Calculated properties

Formula	Symmetry	Case	Functional	Remark	Result
(31-1)-oriented Sr2Mn2SnO8 surface	C2/m, No. 12	outermost layer 2 O, subsurface Mn	r²SCAN+U	-	E_surf 0.85 J/m²
(100)-oriented niobium trisulfide-I surface	P-1, No. 2	outermost layer S, subsurface S and Nb	r²SCAN+rVV10	-	directionally averaged tensile surface stress 0.5 N/m
(10-10)-oriented CoNb4S8 surface	P6_3/mmc, No. 194	outermost layer 2 Nb, subsurface 4 S	r2SCAN	-	directionally averaged tensile surface stress 0.9 N/m
(001)-oriented YAgSe2 surface	P2_12_12_1, No. 19	outermost layer Se, subsurface YAg, Se and Se	r2SCAN	-	directionally averaged tensile surface stress 0.6 N/m
(311)-oriented Nd2HgO4 surface	C2/m, No. 12	outermost layer NdO, subsurface O, from the bulk band edges	r2SCAN	4f levels left out	ionization energy 5.18 eV
stannite copper zinc silicon sulfide	-	P-on-Si substitution	r²SCAN with HSE06 band edges	-	number of singly occupied orbitals in the +1 charge state 0.00; number of singly occupied orbitals in the 0 charge state 1; number of singly occupied orbitals in the -1 charge state 0.00
lanthanum cuprate (La2CuO4)	Cmce, No. 64	(010) facet, outermost layer O, subsurface La	r2SCAN	-	E_surf 1.16 J/m²
wurtz-kesterite Ag2ZnSiS4	-	Fe-on-Zn substitution	r²SCAN with HSE06 band edges	-	number of singly occupied orbitals in the +1 charge state 5; number of singly occupied orbitals in the 0 charge state 4; number of singly occupied orbitals in the -1 charge state 3